DFT results

When triclinic ZrV2S5 [#2] is calculated with r2SCAN+rVV10 (remark: the magnetic order is undecided), the largest atomic moment is 1.85 μB and the lead of parallel spins over the best other order is 0.0 meV per magnetic atom. When orthorhombic MnTeCl6 [#34] is calculated with r2SCAN+rVV10, the shear modulus is 15 GPa and the Young's modulus is 38 GPa. We ran DFT-r2SCAN on tetragonal titanium diantimonide [#140] and found that its density is 7.44 g/cm³, its cohesive energy is 3.68 eV/atom and its states at Fermi level is 0.178 per eV per atom. We ran r2SCAN+rVV10 on CdBr3Cl2 [P-1] and found that its magnetic moment is 0.00 μB per atom. We ran DFT-r2SCAN on monoclinic Pt5Ge [#12] and found that its density is 18.93 g/cm³, its energy above competing phases is 16 meV/atom, its cohesive energy is 5.58 eV/atom and its states at Fermi level is 0.67 per eV per atom. When triclinic Al2WO5 [#2] is calculated with DFT-HSE06, the magnetic moment is 0.00 μB per atom. We ran DFT-r2SCAN on trigonal ZrPdB [#150] and found that its magnetic moment is 0.00 μB per atom. When orthorhombic Sc2CoP [#38] is calculated with DFT-r2SCAN, the magnetic moment is 0.00 μB per atom.